Computed values

crystal; space group; theory; result
MgIn₂GeN₄; I-42m; r²SCAN shifted to the HSE06 gap; "n_⊥c (λ = 589 nm) 2.61; index of refraction along c at a wavelength of 589 nm 2.60"
Ni₂PtAu; Pmmm; r²SCAN; "μ_0M 0.42 T; spin polarisation P(E_F) -67 %"
LiCuVO4; Imma; r²SCAN; "rigidity modulus 52.2 GPa; Young's modulus E 134 GPa; Poisson's ratio ν 0.28; ρ_calc 4.34 g cm⁻³; incompressibility K 91.1 GPa; universal anisotropic index 1.1"
Zr₃Cu₂Au; P4mm; r²SCAN; largest spin magnetic moment in an atom-centered sphere 0.24 μ_B
C2H8Co3O10S2; P21/c; r²SCAN+rVV10; energy separation to the next valence band of the same spin 0.16 eV
Mn15CrO32; C2/m; r²SCAN+U; "mean Bader atomic volume of manganese 6.8 Å3; mean Bader atomic volume of chromium 6.9 Å3; mean Bader atomic volume of oxygen 13.1 Å3"
C₂H₃KS₃; P2₁/c; r²SCAN+rVV10; "hole effective mass at 16 degrees from the crystallographic a direction 6.1 mₑ; effective hole mass along a direction tilted 16° from the normal to the a–b plane 21 mₑ; hole effective mass along the b axis 32 mₑ"
La₂Rh; R-3m; r²SCAN; site-projected magnetic moment of La 0.04 μ_B
Mg₆HgCd₂; P-62m; r²SCAN; "real permittivity ε′ at 633 nm -34; imaginary dielectric function ε_2(633 nm) 22"
BaHgS₂; Pmc2₁; r²SCAN+rVV10; "average Bader charge of Ba 1.50 e; average Bader charge of Hg 0.48 e; average Bader charge of S -0.99 e"
C15H15N3S; P-1; r²SCAN+rVV10; "electron density-of-states effective mass 3.8 mₑ; N_C (300 K) 1.9e+20 per cm³; energy of the next conduction band above the lowest one 0.01 eV; effective hole mass 9.8 mₑ; density of states effective mass of holes 9.0 mₑ; hole effective density of states (Nv) at 300 K 6.8e+20 per cm³"
Mn₂Fe₂Ni₂GaAl; P-4m2; r²SCAN; "C_abs/V of a small sphere in water (400–700 nm) 14 μm²/μm³; C_abs/V of a small sphere in water (700–1350 nm) 5.4 μm²/μm³"